compound	space group	case	method	on-site force constant of P (softest direction) [eV/Å²]	on-site force constant of P (intermediate direction) [eV/Å²]	on-site force constant of P (stiffest direction) [eV/Å²]
zinc-blende GeSi	F$\bar{4}$3m	P at an interstitial site, modeled as ordered, charge state q = -1	r²SCAN	3.4	8.8	19.8